Task: estimate the DD-PBE0 + transition-state theory with r²SCAN prefactors result for interstitial oxygen in amorphous indium zinc oxide (In:Zn = 5:1) (mean across sites) (remark: a learned potential made the glass; not checked against measurements; it may sooner change its charge at most sites; a lower hop is often missed).
Answer: lg of the lowest-barrier migration-hop rate of the surplus oxide ion in s⁻¹, charge -2, at 100 °C 1.4, lg of the lowest-barrier migration-hop rate of the surplus oxide ion in s⁻¹, charge -2, at 250 °C 4.7 and lg of the lowest-barrier migration-hop rate of the surplus oxide ion in s⁻¹, charge -2, at 400 °C 6.6

Task: estimate the HSE06 + transition-state theory with r²SCAN prefactors result for two H trapped at one O vacancy in amorphous In–Ga–Zn–O with an In:Ga:Zn cation ratio of 1:3:2 (mean across sites) (remark: a learned potential made the glass; not checked against measurements; leaves out hops that are too fast for the theory, which lowers the mean).
Answer: log10 k_hop(250 °C) in s⁻¹, minimum-Ea H migration between metal cations, defect charge 0 6.4 and log10 k_hop(400 °C) in s⁻¹, minimum-Ea H migration between metal cations, defect charge 0 7.9

Task: estimate the HISS + transition-state theory with r²SCAN prefactors result for O-vacancy defect in a-In-W-Zn-O of metal composition In:W:Zn = 3:1:2 (atomic) (mean across sites) (remark: a learned potential made the glass; not checked against measurements).
Answer: log10 k_hop(100 °C) in s⁻¹, minimum-Em vacancy jump, vacancy charge +2 3.6, log10 k_hop(250 °C) in s⁻¹, minimum-Em vacancy jump, vacancy charge +2 6.4 and log10 k_hop(400 °C) in s⁻¹, minimum-Em vacancy jump, vacancy charge +2 7.9

Q: What does DD-PBE0 + transition-state theory with r²SCAN prefactors give for O-vacancy defect in a-In-Ga-Zn-O of metal composition In:Ga:Zn = 1:1:2 (atomic) (mean across sites) (remark: a learned potential made the glass; not checked against measurements; leaves out hops that are too fast for the theory, which lowers the mean)?
A: The log10 k_hop(400 °C) in s⁻¹, minimum-Em vacancy jump, vacancy charge +2 is 7.9.

Task: estimate the r²SCAN + transition-state theory result for interstitial O in amorphous Ga-Zn oxide (Ga:Zn = 1:2) (mean over sites) (remark: a learned potential made the glass; not checked against measurements; it may sooner change its charge at most sites; a lower hop is often missed).
Answer: decimal logarithm of the lowest-barrier hop rate per second for the O–O dimer bond shifting to another pair of O, charge 0, at 100 °C -1.4, decimal logarithm of the lowest-barrier hop rate per second for the O–O dimer bond shifting to another pair of O, charge 0, at 250 °C 2.7 and decimal logarithm of the lowest-barrier hop rate per second for the O–O dimer bond shifting to another pair of O, charge 0, at 400 °C 5.0

Task: estimate the HISS + transition-state theory with r²SCAN prefactors result for a V_O filled by one H in amorphous In-Zn-O, In:Zn = 1:5 (mean across sites) (remark: a learned potential made the glass; not checked against measurements; in r2SCAN it would probably ionise first at some sites).
Answer: lg(k/s⁻¹) at 100 °C of the lowest-barrier reaction turning metal-bound H into hydroxyl, q = +1 -6.3 and lg(k/s⁻¹) at 250 °C of the lowest-barrier reaction turning metal-bound H into hydroxyl, q = +1 -0.7

Q: What does HISS + transition-state theory with r²SCAN prefactors give for the molecular N2 interstitial defect in amorphous GaZnO (Ga/Zn = 1/1) (averaged over void-adjacent sites) (remark: a learned potential made the glass; not checked against measurements; a lower hop is often missed; one hop doesn't show how mobile it is)?
A: The log₁₀(k/s⁻¹) of the lowest-barrier N2 migration hop at 100 °C, q = 0 is -9.7, the log₁₀(k/s⁻¹) of the lowest-barrier N2 migration hop at 250 °C, q = 0 is -3.5 and the log₁₀(k/s⁻¹) of the lowest-barrier N2 migration hop at 400 °C, q = 0 is 0.0.

Task: estimate the HSE06 (relaxed in HSE06) + transition-state theory with r²SCAN prefactors result for interstitial hydrogen in amorphous indium zinc oxide (In:Zn = 2:1) (mean across sites) (remark: a learned potential made the glass; not checked against measurements; leaves out hops that are too fast for the theory, which lowers the mean).
Answer: lg(k/s⁻¹) of the lowest-barrier H⁺ hop to a different O at 400 °C, charge state +1 8.1